DFT results

* BaTa2Se2S2 (space group Pmm2): r2SCAN+rVV10 bulk modulus 77 GPa
* TiTa7Fe4Ir6Sn8 (space group Pmm2): r2SCAN bulk modulus 180 GPa
* TiRu2O6 (space group P42/mnm): r2SCAN+U bulk modulus 257 GPa
* Na2CuO2 (space group Immm): r2SCAN+U bulk modulus 74 GPa
* GaAsSe (space group Pnma): r2SCAN bulk modulus 29 GPa
* MoSiC2 (space group R3m): r2SCAN bulk modulus 273 GPa
* AgInI4 (space group I-4): r2SCAN bulk modulus 7 GPa
* CuSn(OH)6 (space group P-1): r2SCAN+rVV10 bulk modulus 81 GPa
* BeB3N4 (space group P-43m): r2SCAN bulk modulus 333 GPa
* Cr2Te3 (space group P-31c): r2SCAN bulk modulus 45 GPa
* CoRh2 (space group P6_3/mmc): r2SCAN bulk modulus 249 GPa
* ZrNb3Fe8 (space group I-42d): r2SCAN bulk modulus 165 GPa